the Wannier-Mott model (on r2SCAN's masses and permittivity) gives Ca2PI (R-3m) a Wannier-Mott exciton binding energy of 0.154 eV and an exciton radius in the hydrogenic Wannier-Mott model of 8.6 angstrom.